First-principles data

ωB97X-D3(BJ) run on gaseous Pt(SiH3)2(CH3)2 (remark: a species has a lower, rearranged form) finished: permanent electric dipole moment (μ) = 1.86 D
r2SCAN+rVV10 on rev-vdW-DF2 geometries run on bare monoclinic HfO2(-111), ordered monolayer of the phosphonic acid C6H7O3P (R-PO(OH)2 → RPO3H* + H*, R = phenyl, H* on a surface anion), 4.58 molecules per nm², 2 per cell (remark: not checked against measurements; a proton has passed between the heads, so the equation gives their average form) finished: monolayer formation energy per molecule from the uncoated substrate and the vapor (negative values favorable) = -3.16 eV
PBEsol with a finer k-mesh on r2SCAN+rVV10 geometries run on slab of Pca2_1 HfO2(001) in contact on both sides with the Ni face of short-circuited NiSi2(001) electrodes, thickness = 8 cation planes, misfit strain applied to the fluorite-type NiSi2 electrodes, abrupt interfaces and a single domain assumed, polarization w.r.t. nonpolar cubic fluorite (remark: the same calculation in HSE06 missed its lab check; the electrode is strained by up to 6.7%) finished: electron injection barrier at the electrode from which the polarization points away = 2.50 eV, electron Schottky barrier height with polarization pointing toward the interface = 2.60 eV, φ_Bp at the interface where P points from the electrode into the film = 1.90 eV, p-type Schottky barrier with polarisation pointing towards the interface = 1.80 eV
r2SCAN meta-GGA run on amorphous InGaZnO_x (In/Ga/Zn molar ratio 5/1/3), In atom (bonded to 6 O; 3.87 Å from the defect) at an O vacancy holding one H (charge +1; as H on metal; the missing O was bonded to 2 In and 1 Zn; nearest metals In at 2.1 Å, In at 2.1 Å, Zn at 2.2 Å, In at 3.2 Å and Zn at 3.2 Å) (remark: such values missed their lab check, which had only other elements; a learned potential made the glass) finished: ¹¹⁵In quadrupolar coupling constant C_Q = 167 MHz, quadrupole asymmetry parameter η = 0.54
r2SCAN+rVV10 run on Hf0.5Zr0.5O2 + 9.38 at.% Co (cation basis), orthorhombic Pbca, antipolar, with 4.69% of O sites empty to balance the dopant charge, fully relaxed, single Zr15Hf14Co3O61 SQS (remark: not checked against measurements) finished: shortest pseudocubic lattice parameter = 5.026 angstrom, second-longest pseudocubic lattice parameter = 5.101 angstrom, largest pseudocubic lattice parameter = 5.186 angstrom
HSE06 (relaxed in HSE06) run on V_O in a-Ga-Zn-O (Ga:Zn = 1:1), 162-atom model no. 1, E_F = E_CBM, chemical potential from ½O2 (remark: a learned potential made the glass; not checked against measurements) finished: formation energy of the most stable site plus percolation barrier for migration, charge +2 = 4.87 eV
r2SCAN+rVV10 run on wurtzite CoO(0001) with 5.7 bridging OH per nm² (a model of native cobalt oxide), reaction OH* + EtOH → OEt* + H2O (EtOH = ethanol), supercell area of 1.40 nm² (remark: not checked against measurements) finished: reaction energy from the separated reactants to the adsorbed products = -1.32 eV, reaction energy from the separated reactants to the separated products = 0.38 eV, annealed-surface reaction energy, separated reactants to separated products = -0.14 eV, desorption energy E_des of the gas-phase product = 1.70 eV
B2GP-PLYP-D3(BJ)//ωB97X-D3(BJ) run on gas-phase dissociative attachment (e + AlCl2(OH2) → H2O + AlCl2⁻) (remark: not checked against measurements) finished: thermochemical threshold E_th(0 K) = -1.46 eV